ωB97M-V/SMD//B3LYP-D4 predicts that the aqueous cleavage of the Ge-O bond of Ge(SiH3)3-OH (a cluster model of SiGe) by HF with H3O⁺ (3 further explicit waters, etchant at 1 mol/L, its parts already together, associative path) (remark: this method missed its lab check) has an electronic energy of the entrance-channel complex relative to the separated-reactant asymptote of -52.6 kJ mol⁻¹, an adduct-intermediate electronic energy measured from the reactants at infinite separation of -58.6 kJ mol⁻¹, a relative electronic energy of TS2 (H transfer, separated reactants as zero) of -58.4 kJ mol⁻¹ and an electronic energy of the product complex relative to the isolated reactants of -64.6 kJ mol⁻¹.
r2SCAN+rVV10 predicts that initially bare m-WO3(001) at an oxygen replacement density of 1.8 nm⁻², with 2 Cl taking the place of each O (cell area 1.08 nm²) has a N_broken (back bonds, per cell) of 0.
r2SCAN+rVV10//rev-vdW-DF2 gives CHC(C)CH(O)CC(ads) → CHC(C)CHO(ads) + C2(ads) on Ir(100) (remark: the same calculation in rev-vdW-DF2 missed its lab check) an activation energy from the adsorbed reactant of 0.42 eV.
HSE06 predicts that Ni at the Mg position (Ni(Mg)) in MgO (charge 0, spin 1, about Oh symmetry, nucleus: Mg with 6 O at 2.10 Å, 4.21 Å from the atom with the most spin, mean of 6 alike) (remark: the isotropic part lacks core polarization) has a ²⁵Mg A-tensor eigenvalue closest to zero of -0.70 MHz, a magnesium-25 hyperfine interaction along the principal axis of second-strongest coupling of -0.70 MHz and a principal value of A(²⁵Mg) with the greatest magnitude of -1.12 MHz.
optB86b-vdW on r2SCAN geometries gives Nb solute in PtAl2 (space group Fm-3m) (chemical-potential range limited by precipitation of the pure elements or by vacancies forming spontaneously, without other compounds as competing phases) (remark: the same calculation in r2SCAN missed its lab check) a Pt-rich equilibrium activation enthalpy of diffusion via V_Al, with its most stable site as the zero of energy of 2.05 eV and an Al-rich equilibrium activation enthalpy of diffusion via V_Al, with its most stable site as the zero of energy of 3.38 eV.
r2SCAN-D4//rev-vdW-DF2 predicts that solid Ti(C9H27Si4)(NMe2)3 (C9H27Si4 has SMILES C[Si](C)(C)[Si-]([Si](C)(C)C)[Si](C)(C)C) (molecular crystal, space group R3c, 2 formula units per primitive cell, hypothetical packing copied from the Hf analogue) (remark: the same calculation in rev-vdW-DF2 missed its lab check on differences between like compounds; melting and decomposition are ignored; this method overstates metal-organics' vapor pressures, on average over tenfold) has a log₁₀[p_vap(25 °C)/Pa] of -3.1, a log₁₀[p_vap(150 °C)/Pa] of 2.9, a log₁₀[p_vap(200 °C)/Pa] of 4.4, a log₁₀[p_vap(250 °C)/Pa] of 5.6 and an equilibrium sublimation temperature at p = 1 Torr of 401 K.
rev-vdW-DF2 gives an ordered monolayer of the phosphonic acid C18H39O3P (R-PO(OH)2 → RPO3* + H2, R = octadecyl) on unfunctionalized NiAl(110) (coverage 3.46 molecules nm⁻², 2 per surface cell) (remark: not checked against measurements; the molecules pull a cation off the surface, and may etch it) a reaction energy per molecule relative to the uncoated surface and gas-phase molecules (negative = favorable) of -4.25 eV and an areal reaction energy ΔE/A (uncoated surface and gas as reference, ΔE < 0 favorable) of -14.7 eV/nm².
DD-RSH-CAM predicts that Rh at the Zr position (Rh(Zr)) in zircon (ZrSiO4) (remark: less sure for a partly filled d or f shell) has a transition level ε(3+/0) measured from the VBM of 1.42 eV, a transition level ε(3+/0) measured down from the CBM of 6.57 eV, a transition level ε(0/−) measured from the VBM of 2.27 eV, a transition level ε(0/−) measured down from the CBM of 5.72 eV, a transition level ε(−/2−) measured from the VBM of 4.31 eV and a transition level ε(−/2−) measured down from the CBM of 3.69 eV.
RPBE on r2SCAN geometries gives Ti at an interstitial site (Ti(i)) in MoC (space group P-6m2) (remark: not checked against measurements; it pushes an atom of Mo off its site) a solution energy of Ti relative to bulk Ti of 7.06 eV.
r2SCAN predicts that a defect pair of a vacancy on the O sublattice and C at the O position (V(O)–C(O)) in quartz (SiO2) (space group P3_221) (total magnetic moment 1 μB for q = +3 and 0 μB for q = +2, metastable configuration at q = +2) (remark: one charge is never the lowest (negative U); a lower electronic state was found; the pair isn't bound at some charges; an unsure charge correction; one vibration describes it poorly; such barriers missed their lab check, and real ones can be far lower) has a Marcus activation energy for electron capture by the defect in charge state +3 of 1.04 eV, a classical h⁺ capture barrier (CCD curve crossing, q_initial = +2) of 0.30 eV and an Eb (Marcus), hole capture, q = +2 of 0.06 eV.
r2SCAN+rVV10 on rev-vdW-DF2 geometries predicts that an ordered monolayer of the silanetriol C12H12O3Si (O-H* + R-Si(OH)3 → O-Si(OH)2R* + H2O, R = biphenyl-4-yl) on OH-terminated 4H-SiC(0001), one OH per outermost Si atom (coverage 4.88 molecules nm⁻², 2 per surface cell) (remark: not checked against measurements; on the hexagonally stacked one of this polytype's two terraces; the silanes aren't cross-linked; a packing that reacted further is lower, so the layer may not last) has a reaction energy per molecule relative to the uncoated surface and gas-phase molecules (negative = favorable) of 0.08 eV.
r2SCAN predicts that Zr migration by the vacancy mechanism in W2C (space group P-31m) (on W's site, paired with a vacancy of W) has a QTAIM (Bader) net atomic charge of Zr at the saddle point of 1.51 e, a m_Zr at the TS of 0 μ_B, a relaxation volume at the saddle point of 2.5 Å3, a d_min(Zr-C) at the TS of 2.17 Å and a d_min(Zr-W) at the TS of 2.64 Å.